Computed values

r2SCAN predicts that La2Pd2GeP [P-6m2, #187] has a free-carrier plasma frequency of 3.15 eV, an RMS Fermi velocity of 4.02 ×10⁵ m/s, a ρ_0λ product of 25.9 ×10⁻¹⁶ Ω m², a smallest intraband plasma frequency of 1.15 eV, an ω_p,max of 3.77 eV and a product of resistivity and electron mean free path along the most favourable axis of 19.9 ×10⁻¹⁶ Ω m². r2SCAN shifted to the HSE06 gap gives B8 BeSe a n(E ⊥ c) at 589 nm of 3.35 and a refractive index n in the crystallographic c direction at λ = 589 nm of 3.52. r2SCAN predicts that Cu4SnSb [F-43m, #216] has a 3d-projected local density of states at the Fermi level per eV per copper atom of 0.079, a 5s-projected local density of states at the Fermi level per eV per tin atom of 0.11, a 5p-projected local density of states at the Fermi level per eV per tin atom of 0.38, a 5s-projected local density of states at the Fermi level per eV per antimony atom of 0.065 and a 5p-projected local density of states at the Fermi level per eV per antimony atom of 0.37. r2SCAN+rVV10 gives AgPSe3 [C2/m, #12] a principal EFG component V_zz at the Ag site of 9.47 ×10²¹ V/m², an asymmetry parameter of the electric field gradient at Ag of 0.14, a principal EFG component V_zz at the P site of -2.28 ×10²¹ V/m² and an asymmetry parameter of the electric field gradient at P of 0.72. r2SCAN+rVV10 predicts that SrYCuTeSe2 [Cmcm, #63] (remark: elastically unstable) has an elastic constant C11 of 117 GPa, an elastic constant C12 of 30.5 GPa, an elastic constant C13 of 14.5 GPa, an elastic constant C22 of 62.9 GPa, an elastic constant C23 of 24.6 GPa and an elastic constant C33 of 87.1 GPa. r2SCAN+rVV10 gives C14H12N4PbS2 [Pc] a formation energy relative to the convex hull of 222 meV/atom, an E_coh of 4.99 eV atom⁻¹, a mass density of 2.16 g cm⁻³ and a DFT+SOC formation energy of 0.004 eV atom⁻¹. r2SCAN+rVV10 gives BaAg2Se2 [I4/mmm] an electron DOS mass m_de of 0.17 m_e, an effective density of states in the conduction band at 300 K of 1.8e+18 per cm³, a splitting between the lowest and second-lowest conduction bands of 0.26 eV, an effective hole mass of 0.92 m_e, a hole DOS mass m_dh of 2.7 m_e and a valence band effective density of states N_v at 300 K of 1.1e+20 per cm³. r2SCAN gives CeAgF5 [C2/c, #15] a 4d-projected electron count per Ag site in the occupied bands of 9.9, a silver 4d band centre (filled states only, valence band top at zero) of -0.81 eV, a 5d-projected electron count per Ce site in the occupied bands of 1.1, a cerium 5d band centre (filled states only, valence band top at zero) of -4.63 eV, a 4f-projected electron count per Ce site in the occupied bands of 0.8 and a cerium 4f band centre (filled states only, valence band top at zero) of -3.09 eV.